Computed values

With harmonic transition-state theory on optB88-vdW//rev-vdW-DF2, we obtain for SiH2F(ads) → SiH2(ads) + F(ads) on hexagonal MoSi2(10-11) (Si termination) (remark: the same calculation in rev-vdW-DF2 missed its lab check on barriers; the surface itself rearranges; a pose with a barely broken bond is lower; further bonds break past the saddle) a log10 k_f(200 °C) in s⁻¹ of 11.7, a log10 k_f(300 °C) in s⁻¹ of 11.8 and a log10 k_f(400 °C) in s⁻¹ of 11.9.

With HISS, we obtain for a P-for-O substitution (P_O) in monoclinic hafnium oxide (O site with Hf coordination number 4 and average bond distance 2.20 Å, supercell moment 0 μB for charge +3, 1 μB for charge +2, metastable atomic arrangement for charge +2) (remark: it has rearranged away from the named sites; one charge is never the lowest (negative U); the host also self-traps holes; such values missed their lab check) a PL FWHM (0 K, hole capture, initial charge +2) of 0.53 eV.

With r2SCAN ΔSCF on r2SCAN+rVV10 geometries, we obtain for a Si atom (in a molecule with no bond to the surface; bonded to 3 O and C) of intact adsorbed SiPh(OMe)3 on CH3-terminated amorphous SiO2 (4.1 Si-CH3 nm⁻²) (at a coverage of 0.69/nm²) (remark: not checked against measurements; one small patch, and a learned potential made the glass) a core-level Si 2p3/2 binding-energy shift (relative to Si bonded to 3 O and C in gaseous SiPh(OMe)3) of -0.68 eV, an initial-state part of the Si 2p3/2 shift (relative to Si bonded to 3 O and C in gaseous SiPh(OMe)3) of -0.06 eV and a final-state (screening) part of the Si 2p3/2 shift (relative to Si bonded to 3 O and C in gaseous SiPh(OMe)3) of -0.62 eV.

With r2SCAN on r2SCAN+rVV10 geometries, we obtain for a freestanding (-111)-oriented monoclinic HfO2 (P21/c) thin film with a thickness of 6 cation layers (bare, doped with 1 La for Hf and 1 interstitial H per 44 Å² cell, dopants in the second cation layer) (remark: the same calculation in r2SCAN+rVV10 missed its lab check) an energy of segregation from the slab's innermost layers (negative when energetically favourable) of -0.098 eV per La.